Relaxed structures from a DFT study of the aqueous cleavage of the Si-N bond of Si(NH2)2(OH)-NHSiH3 (a cluster model of silicon nitride) by HF; 2 further explicit waters

They can include metastable forms and fragments. Learned potentials proposed many of the starting structures.

The reactants' complex (1 F, 14 H, 3 N, 3 O and 2 Si atoms, singlet), relaxed in B3LYP-D4 in a continuum of water:
23
pbc="F F F"
N 0.975 -2.181 -1.407
Si 0.573 -0.958 -0.321
N 1.742 0.467 -0.364
O 0.782 -1.548 1.178
N -0.908 -0.253 -0.747
Si -2.254 -0.961 -1.582
F 1.01 2.168 1.506
O 0.613 0.229 3.154
O -1.34 2.461 0.424
H 1.644 -2.911 -1.172
H 0.859 -2.077 -2.412
H 2.709 0.177 -0.174
H 1.753 0.943 -1.274
H 0.693 -0.932 1.964
H -1.086 0.7 -0.391
H -1.916 -1.298 -2.989
H -3.353 0.034 -1.574
H -2.721 -2.212 -0.93
H 1.492 1.203 0.373
H 0.737 1.051 2.594
H -0.281 0.298 3.522
H -0.44 2.427 0.851
H -1.283 3.174 -0.228

The products' complex (1 F, 14 H, 3 N, 3 O and 2 Si atoms, singlet), relaxed in B3LYP-D4 in a continuum of water:
23
pbc="F F F"
N 1.099 -0.992 -0.628
Si 1.78 0.435 0.555
N 3.234 -0.442 0.76
O 1.537 1.468 -0.759
N -2.361 0.328 0.271
Si -3.179 -1.159 -0.084
F 2.318 1.71 1.561
O -1.021 1.504 -1.969
O 0.416 0.142 1.497
H 1.719 -1.169 -1.424
H 0.981 -1.883 -0.137
H -0.114 1.539 -1.597
H 3.444 -1.343 0.341
H 1.798 2.383 -0.582
H -2.922 1.071 0.692
H -2.22 -2.04 -0.795
H -3.688 -1.903 1.104
H -4.338 -0.858 -0.96
H 3.988 -0.099 1.346
H -1.471 0.253 0.781
H 0.186 -0.751 -1.023
H -1.554 1.105 -1.237
H 0.367 0.7 2.286

An intermediate (1 F, 14 H, 3 N, 3 O and 2 Si atoms, singlet), relaxed in B3LYP-D4 in a continuum of water:
23
pbc="F F F"
N -0.584 2.425 0.223
Si -0.059 0.534 -0.024
N 0.441 -1.375 -0.345
O -1.196 0.088 1.1
N 1.543 0.915 0.502
Si 2.941 -0.026 0.908
F -1.652 -1.614 -2.14
O -2.929 -1.788 0.081
O -0.555 0.662 -1.602
H -0.067 3.076 -0.378
H -0.475 2.756 1.186
H -0.318 -1.789 -0.918
H 0.539 -1.946 0.499
H -1.831 -0.624 0.833
H 1.705 1.903 0.698
H 3.497 -0.744 -0.271
H 2.64 -1.061 1.932
H 3.966 0.905 1.435
H 1.291 -1.504 -0.904
H -2.536 -1.752 -0.843
H -3.815 -1.404 0.001
H -1.574 2.537 -0.014
H -0.972 -0.174 -1.96

An intermediate (1 F, 14 H, 3 N, 3 O and 2 Si atoms, singlet), relaxed in B3LYP-D4 in a continuum of water:
23
pbc="F F F"
N 1.3 0.38 -1.423
Si 0.551 -0.518 0.183
N -0.05 -1.567 1.755
O -0.431 -1.546 -0.858
N -0.785 0.656 0.334
Si -0.795 2.16 1.139
F 1.856 -1.67 0.028
O -1.882 -0.48 -2.872
O 1.551 0.469 1.212
H 2.144 -0.08 -1.776
H 0.626 0.4 -2.193
H -0.063 -0.988 2.598
H -0.998 -1.929 1.621
H 0.044 -2.333 -1.156
H 2.444 0.119 1.321
H -2.134 2.784 0.932
H -0.585 2.084 2.614
H 0.214 3.136 0.633
H 0.553 -2.371 1.951
H -1.654 0.406 -0.132
H -1.356 -0.874 -2.127
H 1.551 1.35 -1.218
H -2.104 0.411 -2.565

An intermediate (1 F, 14 H, 3 N, 3 O and 2 Si atoms, singlet), relaxed in B3LYP-D4 in a continuum of water:
23
pbc="F F F"
N -0.596 2.577 0.605
Si -0.393 0.611 0.404
N 1.27 0.728 -0.293
O -1.089 0.696 -1.199
N -0.397 -1.398 0.285
Si -0.792 -2.105 -1.315
F -1.998 0.464 1.071
O 2.61 -1.64 -0.398
O 0.282 0.504 2.008
H -0.522 3.061 -0.294
H 0.119 2.972 1.222
H 3.303 -1.575 0.275
H 1.912 1.26 0.295
H -2.054 0.712 -1.183
H -1.048 -1.745 0.997
H -0.593 -3.573 -1.191
H -2.213 -1.854 -1.62
H 0.13 -1.591 -2.341
H 1.294 1.153 -1.22
H 0.531 -1.723 0.58
H -1.504 2.829 1.005
H 2.143 -0.738 -0.379
H -0.395 0.38 2.685

An intermediate (1 F, 14 H, 3 N, 3 O and 2 Si atoms, singlet), relaxed in B3LYP-D4 in a continuum of water:
23
pbc="F F F"
N -0.515 -0.761 -2.076
Si -0.78 0.21 -0.369
N -0.993 1.025 1.37
O -0.27 1.686 -1.088
N 1.086 -0.13 0.044
Si 1.604 -1.762 0.542
F -1.129 -1.314 0.356
O 1.646 1.407 2.073
O -2.439 0.47 -0.775
H -0.721 -1.762 -1.998
H -1.161 -0.385 -2.775
H -1.464 0.406 2.036
H -1.563 1.871 1.299
H -1.007 2.203 -1.439
H 1.655 0.195 -0.746
H 1.083 -2.04 1.894
H 1.162 -2.779 -0.437
H 3.087 -1.753 0.581
H -0.064 1.3 1.786
H 1.392 0.56 0.875
H 2.002 2.259 1.783
H 0.423 -0.682 -2.48
H -3.032 -0.223 -0.456

An intermediate (1 F, 14 H, 3 N, 3 O and 2 Si atoms, singlet), relaxed in B3LYP-D4 in a continuum of water:
23
pbc="F F F"
N -0.097 1.969 0.048
Si -0.249 0.181 0.169
N -2.074 0.536 0.988
O 0.084 -0.49 1.664
N -1.031 -0.723 -1.084
Si -0.245 -1.712 -2.264
F 0.624 2.978 2.167
O 2.9 -1.259 1.449
O 1.366 -0.123 -0.429
H -0.957 2.466 -0.198
H 0.611 2.268 -0.628
H -2.008 1.13 1.821
H -2.506 -0.34 1.297
H 0.995 -0.819 1.777
H -2.048 -0.768 -1.108
H -1.318 -2.33 -3.089
H 0.565 -2.811 -1.676
H 0.643 -0.945 -3.177
H -2.744 0.988 0.357
H 2.516 -0.879 0.62
H 3 -2.206 1.269
H 1.67 0.371 -1.202
H 0.303 2.516 1.229

An intermediate (1 F, 14 H, 3 N, 3 O and 2 Si atoms, singlet), relaxed in B3LYP-D4 in a continuum of water:
23
pbc="F F F"
N 1.279 1.96 -0.856
Si 0.085 0.96 -0.138
N -0.779 2.538 0.65
O -1.354 0.668 -0.937
N 0.27 0.22 1.42
Si 0.846 -1.36 1.808
F -0.68 -1.542 -2.455
O -1.881 -3.4 -0.97
O 0.848 -0.581 -0.93
H 1.394 2.945 -0.637
H 2.052 1.606 -1.411
H -0.181 3.055 1.303
H -1.628 2.284 1.165
H -1.361 -0.076 -1.57
H -0.018 0.761 2.234
H 0.778 -1.484 3.289
H 2.254 -1.603 1.398
H 0.022 -2.455 1.229
H -1.072 3.204 -0.073
H -1.438 -2.72 -1.534
H -1.448 -3.312 -0.107
H 1.779 -0.587 -1.199
H 0.231 -1.084 -1.679

An intermediate (1 F, 14 H, 3 N, 3 O and 2 Si atoms, singlet), relaxed in B3LYP-D4 in a continuum of water:
23
pbc="F F F"
N 0.667 -1.376 -0.99
Si -0.868 -0.799 -0.378
N -0.29 -1.279 1.451
O -2.137 -1.879 -0.141
N -1.043 0.856 0.114
Si -1.444 2.189 -0.905
F -1.396 -0.394 -1.972
O 2.002 0.483 2.078
O 2.487 0.707 -0.626
H 1.163 -2.103 -0.476
H 0.69 -1.601 -1.984
H 0.547 -0.751 1.754
H -0.072 -2.276 1.54
H -2.734 -1.943 -0.901
H -0.815 1.111 1.073
H -2.807 2.105 -1.493
H -0.489 2.387 -2.028
H -1.397 3.412 -0.058
H -1.028 -1.09 2.136
H 2.251 0.625 1.131
H 2.793 0.109 2.492
H 1.818 -0.011 -0.827
H 2.101 1.518 -0.991
